First-principles data

Q: What does r2SCAN meta-GGA give for the (10-11) surface of Li2TeF6 (P-31m) (9.6 Å film)?
A: The surface energy σ is 0.24 J m-2.

Q: What does HSE03 give for a tetragonal MgY<sub>3</sub>Ir<sub>2</sub>(101) slab (P4/mmm) (film 9.9 angstroms in thickness) (remark: doubtful: it includes the strain energy of another functional's geometry)?
A: The surface energy σ is 1.44 J m-2.

Task: estimate the HSE06 hybrid DFT result for a rhombohedral CuHfNS(11-20) slab (R-3m) (film 5.4 angstroms in thickness).
Answer: surface energy σ 1.20 J m-2

Q: What does DFT (PBEsol) give for a hexagonal CaAuSb(10-10) slab (P6<sub>3</sub>mc) (film 4.0 angstroms in thickness)?
A: The surface energy σ is 0.83 J m-2.

Task: estimate the WC result for a rhombohedral AgCl(11-20) slab (R3m) (film 8.4 angstroms in thickness) (remark: doubtful: it includes the strain energy of another functional's geometry).
Answer: surface energy σ 0.03 J m-2

Q: What does r2SCAN meta-GGA give for a trigonal FeCo<sub>3</sub>Pd<sub>2</sub>(10-10) slab (P-3m1) (film 6.8 angstroms in thickness)?
A: The surface energy σ is 1.89 J m-2.

Q: What does SevenNet-0 (machine-learned potential) give for the (010) surface of RuIrCo3 (Imm2) (7.1 Å film)?
A: The surface energy σ is 2.53 J m-2.

Q: What does HSE12s give for a tetragonal La<sub>4</sub>Sn<sub>2</sub>O(100) slab (I4/mmm) (film 4.8 angstroms in thickness) (remark: doubtful: it includes the strain energy of another functional's geometry)?
A: The surface energy σ is 0.79 J m-2.

Task: estimate the HSEsol result for a monoclinic CdSnO<sub>3</sub>(010) slab (P2<sub>1</sub>/m) (film 6.5 angstroms in thickness) (remark: doubtful: it includes the strain energy of another functional's geometry).
Answer: surface energy σ 1.17 J m-2

Task: estimate the DFT (PBEsol) result for the (001) surface of GdCrO3 (Pnma) (10.5 Å film) (remark: not the ground state).
Answer: surface energy σ 1.57 J m-2

Task: estimate the HSE06 hybrid DFT result for a monoclinic WTi<sub>2</sub>VC<sub>4</sub>(010) slab (C2/m) (film 7.5 angstroms in thickness) (remark: doubtful: it includes the strain energy of another functional's geometry).
Answer: surface energy σ 3.42 J m-2

Task: estimate the PET-OMat-S (machine-learned potential) result for a tetragonal FePd<sub>2</sub>Cu(100) slab (I4/mmm) (film 7.8 angstroms in thickness).
Answer: surface energy σ 1.67 J m-2

Q: What does r2SCAN meta-GGA give for a trigonal In<sub>2</sub>AlAs<sub>3</sub>(10-10) slab (P-3m1) (film 16.9 angstroms in thickness) (remark: doubtful: it includes the strain energy of another functional's geometry)?
A: The surface energy σ is 0.61 J m-2.

Task: estimate the DFT-LDA result for the (001) surface of scheelite-type CaMoO4 (I41/a) (11.3 Å film) (remark: doubtful: it includes the strain energy of another functional's geometry).
Answer: surface energy σ 0.74 J m-2

Q: What does vdW-DF2 give for a hexagonal Li<sub>2</sub>IrSi<sub>3</sub>(10-10) slab (P6<sub>3</sub>/mmc) (film 12.9 angstroms in thickness) (remark: doubtful: it includes the strain energy of another functional's geometry)?
A: The surface energy σ is 0.74 J m-2.

Q: What does DFT-LDA give for a full-Heusler CsK<sub>2</sub>Sb(110) slab (film 12.1 angstroms in thickness) (remark: doubtful: it includes the strain energy of another functional's geometry)?
A: The surface energy σ is 0.31 J m-2.

Task: estimate the r2SCAN meta-GGA result for LaOSe$_2$Te(100) (P4/nmm) (6.2 Å thick film).
Answer: surface energy σ 0.60 J m-2

Task: estimate the optPBE-vdW result for a rhombohedral Cd<sub>3</sub>ZnSTe<sub>3</sub>(11-20) slab (R3m) (film 6.6 angstroms in thickness) (remark: doubtful: it includes the strain energy of another functional's geometry).
Answer: surface energy σ 0.34 J m-2

Task: estimate the r2SCAN meta-GGA result for a trigonal Sr<sub>2</sub>CaO<sub>3</sub>(10-10) slab (P-3m1) (film 9.2 angstroms in thickness).
Answer: surface energy σ 1.71 J m-2

Q: What does HSE06 hybrid DFT give for the (010) surface of AuGaTe3 (P-1) (12.8 Å film) (remark: doubtful: it includes the strain energy of another functional's geometry)?
A: The surface energy σ is 0.11 J m-2.

Q: What does r2SCAN meta-GGA give for a tetragonal InAlS<sub>2</sub>(100) slab (I4/mcm) (film 3.9 angstroms in thickness)?
A: The surface energy σ is 0.31 J m-2.

Task: estimate the DFT-LDA result for the (11-20) surface of Al2B2P3Sb (R3m) (9.1 Å film) (remark: doubtful: it includes the strain energy of another functional's geometry).
Answer: surface energy σ 1.01 J m-2

Task: estimate the PET-OMat-S (machine-learned potential) result for a cubic TiRhCoSn(110) slab (F-43m) (film 4.4 angstroms in thickness) (remark: not the ground state).
Answer: surface energy σ 1.27 J m-2

Q: What does DFT (PBEsol) give for a trigonal InB<sub>2</sub>P<sub>2</sub>As(11-20) slab (P3m1) (film 5.2 angstroms in thickness)?
A: The surface energy σ is 0.66 J m-2.